{"formula": "trigonal MgCd5STe5", "sg": "P3m1, #156", "case": "neutral S-on-Te antisite defect (S_Te) (site 2 of 5), 36-atom simulation cell", "xc": "r²SCAN", "average outward displacement of the defect's nearest neighbors [Å]": -0.228, "maximum host-atom displacement [Å]": 0.259}
{"formula": "rhombohedral Ga2Al5Sb7", "sg": "R3m, #160", "case": "neutral missing Sb atom (v_Sb) (site 7 of 7), 42-atom simulation cell", "xc": "r²SCAN", "average outward displacement of the defect's nearest neighbors [Å]": -0.303, "maximum host-atom displacement [Å]": 0.789}
{"formula": "triclinic In6GaPAs6", "sg": "P1, #1", "case": "neutral Ga-on-As antisite defect (Ga_As) (site 3 of 6), 42-atom simulation cell", "xc": "r²SCAN", "average outward displacement of the defect's nearest neighbors [Å]": -0.006, "maximum host-atom displacement [Å]": 0.086}
{"formula": "trigonal TaMo3S7Te", "sg": "P3m1, #156", "case": "neutral missing Mo atom (v_Mo) (site 3 of 3), 36-atom simulation cell", "xc": "r2SCAN+rVV10", "average outward displacement of the defect's nearest neighbors [Å]": 0.169, "maximum host-atom displacement [Å]": 0.420}